[DFT (LDA)] Ge3Si (space group Pmm2), (010) slab, 19.5 Å thick hydrogen-passivated film: conduction band minimum below the vacuum level = 3.40 eV
[DFT (LDA)] Y3ScIr4 (space group P4/mmm) (remark: doubtful: it includes the strain energy of another functional's geometry): heat of formation = -0.83 eV/atom
[DFT-PBEsol] SrS2O (space group Aea2): highest phonon frequency at q = 0 for the cell used in the calculation = 646.5 1/cm
[DFT-r2SCAN] RhSn (space group P-3m1): a-axis lattice constant = 3.917 Å, c = 5.734 Å